[r2SCAN on r2SCAN+rVV10 geometries] bare Rh(111) surface, surface Rh atom (bonded to 9 Rh, and to F of the adsorbate; level with the adsorbate-free surface's top heavy atom; one of 5 alike) beside reacted SF6 (split into F3S (on Rh) and 3 × F (on Rh)), adsorbed at a surface density of 1.01 × 10¹⁴ per cm² (remark: other products may be lower): ground-state partial charge on Rh from Bader analysis = 0.14 e, Q_Bader of Rh (final state, incl. core-hole charge) = 0.01 e, range (max − min) of Rh 3d5/2 shifts over like atoms in the initial-state approximation = 0.26 eV